DFT results

Crystal & Space group & Case & Functional & Remark & Result \\
\hline
ordered Hg$_{0.6}$Zn$_{0.4}$Se$_{0.4}$Te$_{0.6}$ & R3m & - & Stillinger-Weber (force field) & - & shear modulus (Hill average) 17.71 GPa; Young's modulus (Hill average) 47.50 GPa; elastic constant C11 70.33 GPa; elastic constant C12 36.63 GPa; elastic constant C13 37.47 GPa; elastic constant C33 86.70 GPa \\
AgNiAsCl & R3m & - & MACE-MPA-0 (machine-learned potential) & - & energy of formation -0.20 eV/atom \\
TaWSe$_{4}$ & P$\bar{3}$m1 & +1% biaxial strain in the (0001) plane, other dimensions held & r2SCAN+D3(BJ) & - & calculated band gap 0.00 eV \\
LaIr$_{2}$ & Fd$\bar{3}$m & - & r²SCAN & without LO-TO splitting & top optical phonon 192 cm-1 \\
ordered In$_{0.5}$Al$_{0.5}$P$_{0.5}$As$_{0.5}$ & Pmm2 & - & MACE-MPA-0 (machine-learned potential) & - & volume 24.8 Å³/atom \\
ScGa$_{3}$O$_{6}$ & Cm & +2% biaxial strain in the (001) plane & r²SCAN & - & longest distance from O to its first shell of neighbours 2.061 Å; strain normal to the (001) plane -1.398 % \\
ThB$_{12}$ & Fm$\bar{3}$m & +1.2% biaxial strain in the (111) plane & r²SCAN & - & calculated band gap 0.00 eV \\
Sc$_{2}$Os$_{3}$Co$_{2}$C$_{4}$ & Pbam & - & GGA-PBE & - & largest spin moment on one atom 0.000 μB \\
stannite-type Cu$_{2}$ZnSnSe$_{4}$ & - & +1.6% biaxial strain in the (001) plane, other dimensions held & GGA-PBEsol & - & mean distance to the nearest neighbour 2.448 Å; shortest distance from Zn to its first shell of neighbours 2.489 Å; longest distance from Zn to its first shell of neighbours 2.489 Å \\
ordered Ga$_{0.5}$Al$_{0.5}$P$_{0.5}$Sb$_{0.5}$ & R3m & -1.5% biaxial strain in the (0001) plane & MACE-MPA-0 (machine-learned potential) & - & energy relative to the unstrained cell 4.454 meV/atom; mean in-plane stress, positive in tension -1.927 GPa \\
Sn$_{5}$Ge$_{7}$ & C2 & +3% biaxial strain in the (010) plane & GGA-PBEsol & - & volume 25.1 Å³/atom \\
Mn$_{6}$FeNi & Pm$\bar{3}$ & - & GGA-PBE & doubtful & longitudinal speed of sound in a polycrystal 6.718 km/s; transverse speed of sound in a polycrystal 3.166 km/s; elastic Debye temperature 481.4 K \\